We ran PBE+D3(BJ) on InGaS2 (space group R3m) and found that its ΔH_f is -0.6 eV per atom.